Computed values

PBEsol + a Boltzmann-Landauer line model gives a polycrystalline bcc W interconnect line with a 1 nm nonconducting liner (trench twice as deep as wide, 295 K, diffuse walls, grain length three times the conductor's width) (remark: not checked against measurements; some of the line model's inputs missed their lab checks) a line resistance per unit length at 12 nm trench width of 662 Ω/μm.
r²SCAN+rVV10 predicts that polar orthorhombic (Pca21) Hf0.5Zr0.5O2 with S on 6.25% of the anion sites (stress-free, one quasi-random Hf16Zr16O60S4 cell) (remark: not checked against measurements) has a one third of the trace of the optical dielectric tensor of 5.32.
hybrid DFT (HSE06) predicts that a lithium-for-zirconium substitution (LiZr) in baddeleyite (O2Zr) (net spin 1 μB at charge -2 and 0 μB at charge -3) (remark: one charge is never the lowest (negative U)) has a charge-state transition level (2−/3−) referenced to the VBM of 1.32 eV and a charge-state transition level (2−/3−) under the CBM of 3.97 eV.
transition-state theory on r²SCAN+rVV10 gives the reaction SiHCl3(g) → SiCl3* + H* (dissociative adsorption; SiCl3 goes to the Ge atom and H to the Si atom) at neighbouring atoms of two dimers in one row (bare Si and bare Ge) on clean Si(001)-2×1 (2.36 nm² cell) (remark: this method missed its lab check on barriers; the path was followed in a higher electronic state) a log10 r (r in s⁻¹ per free site), from the gas phase at 1 Torr and 400 °C of 1.1, a log10 r (r in s⁻¹ per free site), from the gas phase at 1 Torr and 600 °C of 1.2, a log10 r (r in s⁻¹ per free site), from the gas phase at 1 Torr and 800 °C of 1.3, a log10 r (r in s⁻¹ per free site), from the gas phase at 1 Torr and 1000 °C of 1.4, a log₁₀ of the first-order rate constant for reaction from the adsorbed state, in s⁻¹, at 400 °C of 9.3 and a log₁₀ of the first-order rate constant for reaction from the adsorbed state, in s⁻¹, at 600 °C of 9.9.
DFT (r2SCAN) gives an isolated [100] nanowire with a diameter of 0.46 nm, made of Ta (Im-3m, no. 229) (3 atoms per repeat) (remark: magnetic here, unlike the bulk, perhaps spuriously; functionals differ widely on its moments; another spin state competes) a max. site magnetic moment of 0.14 Bohr magnetons, a lowest site magnetic moment (largest moment taken as positive) of -0.05 Bohr magnetons and a summed site magnetic moments Σm_i per 3-atom cell of 0.23 Bohr magnetons.
ωB97M-V/SMD//B3LYP-D4 predicts that the first intermediate in the aqueous cleavage of the Si-N bond of Si(NH2)(OH)2-NHSiH3 (a cluster model of silicon nitride) by water (3 further explicit waters, in pure water, associative path; at this point: adduct) has a WBI of the Si–N bond to the leaving group of 0.74, a q_IAO(central Si) of 1.81 e and a net atomic charge of the leaving N from IAO population analysis of -1.19 e.
optB88-vdW//rev-vdW-DF2 predicts that the reaction of adsorbed H2O with adsorbed Cl to give adsorbed HCl and adsorbed OH on Ni-terminated δ-Ni2Si(100), indexed with b < a < c (remark: not checked against measurements) has a reaction energy for separately adsorbed reactants and products of 0.78 eV.
ωB97M-V without VV10//ωB97X-D3(BJ) gives gaseous AgH (name: silver monohydride) (remark: not checked against measurements) a mean static electronic polarizability volume α′ of 5.29 Å³.
HSE06 on r²SCAN geometries predicts that an In atom (bonded to 5 O; 3.86 Å from the defect) at an O vacancy holding two H (charge +2; as one H on metal and a hydroxyl; the missing O was bonded to 3 In; nearest metals In at 2.1 Å, In at 2.5 Å, Zn at 2.8 Å, In at 2.9 Å and Zn at 3.4 Å) in In-Ga-Zn oxide (amorphous, 4:2:3 metal atomic ratio) (remark: such values missed their lab check, which had only other elements; a learned potential made the glass) has a C_Q(¹¹⁵In) of 172 MHz.
rev-vdW-DF2 gives solid Sn(C10H18P2) (C10H18P2 has SMILES CC(C)(C)C1=PC(C(C)(C)C)=P1) (molecular crystal, space group C2/c, 2 formula units per primitive cell) a ρ of 1.719 g cm⁻³, a length of the unique-axis lattice vector of 5.976 angstrom and a lowest optical phonon frequency at Γ of 30 cm⁻¹.
ωB97M-V//ωB97X-D3(BJ) gives gaseous Au(OH) (name: hydroxogold) an Au 6s character of the added electron's orbital in the geometry-optimised anion of 62 %, an O 2p character of the added electron's orbital in the geometry-optimised anion of 17 %, an Au 5d character of the added electron's orbital in the geometry-optimised anion of 7 %, a fraction of the excess-electron orbital not spanned by the occupied free-atom shells at the anion equilibrium geometry of 12 % and an excess-electron orbital RMS radius (optimised anion) of 2.1 angstrom.
optB88-vdW//rev-vdW-DF2 gives the reaction cyclo[C(CHCH3)CHCHCHCHCH]* → cyclo[C(CHCH2)CHCHCHCHCH]* + H* on Ru(10-11) (remark: the same calculation in rev-vdW-DF2 missed its lab check) an activation barrier relative to the adsorbed reactant of 0.51 eV.
r²SCAN+rVV10 predicts that N,N'-diisopropyl-N'',N''-dimethylguanidine adsorbed on bare Cu(111) (coverage 0.67 per nm², intact) has a shortest bond from adsorbate N to surface Cu of 2.00 angstrom and a largest Δr(C–N) upon adsorption of 0.057 angstrom.
r²SCAN-D4//ωB97X-D3(BJ) predicts that the gas-phase bond fission of CH3CHF yielding CH3CH + F (parent molecule: 1-fluoroethyl radical) (remark: not checked against measurements; a ground state's spin is unsure) has a BDE(0 K) of 5.13 eV.
scalar-relativistic r²SCAN predicts that an isolated pair of neutral He and Ir atoms (lowest electronic state found, the interaction energy over the bare nuclei's repulsion) (remark: not checked against measurements) has a screening function χ at an internuclear separation of 0.35 Å of 0.110, a screening function χ at an internuclear separation of 0.4 Å of 0.0883, a screening function χ at an internuclear separation of 0.45 Å of 0.0713 and a screening function χ at an internuclear separation of 0.5 Å of 0.0576.
r²SCAN + Landauer transport predicts that the D022 Al3Nb(112) / 7.3 O atoms per nm² / D022 Al3Nb(112) junction (listed from the bottom up, close-packed rows parallel, the two leads aligned) (remark: this method missed its lab check on sharp joins of pure metals; an idealized interface; sensitive to the cell, as the crystal has few channels; it has moments that may be an artifact) has a specific resistance of 11.7 fΩ m², an average electron reflection coefficient of 53.9 % and a Landauer G/A of 0.04627 ×10¹⁵ S/m².
G0W0@r²SCAN + r²SCAN+rVV10 relaxation energies gives a palladium-for-molybdenum substitution (PdMo) in 2H-MoS2 (remark: less sure for a partly filled d or f shell; a lower state may be missing; not converged with the cell's size; not checked against measurements) a charge-state transition level (0/−) referenced to the VBM of 0.60 eV.
optB88-vdW//rev-vdW-DF2 gives AlH(CH3)Cl adsorbed on Al-terminated Al3Ta(110) (remark: the same calculation in rev-vdW-DF2 missed its lab check) an adsorption energy, with more negative values meaning stronger binding of -1.97 eV and a formation energy referenced to solid Al and gas-phase CH4, HCl and H2 of -2.21 eV.
B3LYP-D4/C-PCM predicts that the fourth transition state in the aqueous cleavage of the Si-N bond of Si(NH2)2F-NHSiH3 (a cluster model of silicon nitride) by HF with HCl (3 further explicit waters, etchant at 1 mol/L, its parts already together, associative path; at this point: 2 H transfers) has a Si–N(leaving group) distance of 1.952 angstrom and an imaginary frequency magnitude of 1131 cm⁻¹.
hybrid DFT (HSE06) gives Ta on In's site in zinc-blende InP (F-43m) (neutral, 2 unpaired electrons) (remark: from a small supercell, whose images affect the defect strongly) an isotropic on-site force constant of Ta of 15.4 eV/Å².
r²SCAN+rVV10 predicts that the reaction AsH3(g) + Cl* → AsH2* + HCl(g) (exchange with a surface group; the two bonds swap partners) at a surface Si atom on chlorine-terminated Si(001)-2×1 surface (2.36 nm² cell) (remark: not checked against measurements) has an E(pre-reaction complex) − E(surface) − E(gas-phase reactant) of -0.14 eV, an overall reaction energy ΔE (isolated reactants → isolated products) of 0.31 eV and a reaction energy from isolated reactants to adsorbed products (before desorption) of 0.48 eV.
r²SCAN+rVV10 predicts that RuO4 adsorbed on a full inhibitor layer of thiophene (bound by thiophene → C4H3S* + ½ H2; 3.9 per nm²) on bare TiN(100) slab (1.78 nm² cell) has a minimum interatomic distance between O of the adsorbed molecule and Ti of the substrate surface of 1.76 angstrom, a Δz of the precursor's Ru from the undisturbed layer's top heavy atom, positive above it of -1.1 angstrom and a net Bader charge on the adsorbed molecule of -1.57 e.
r²SCAN+rVV10 predicts that interstitial W in h-BN (P63/mmc) has a Bader charge of the W atom in charge state +3 of 1.76 e, a Bader charge of the W atom in charge state +2 of 1.43 e, a Bader charge of the W atom in charge state +1 of 1.13 e and a Bader charge of the W atom in charge state 0 of 0.74 e.
rev-vdW-DF2//r²SCAN+rVV10 predicts that the reaction MoCl5 → MoCl4* + Cl* at a full inhibitor layer of aniline (bound by aniline + OH* → C6H6N* + H2O; 4.2 per nm²) on OH-terminated amorphous HfO2 (6.7 OH nm⁻²) (1.19 nm² cell) (remark: not checked against measurements; an unconfirmed saddle; one patch of a glass that a learned potential made) has an ETS relative to the separated reactants of 1.33 eV and a shift of the transition-state energy by the inhibitor, inhibited less uninhibited surface, each at its best site of 3.49 eV.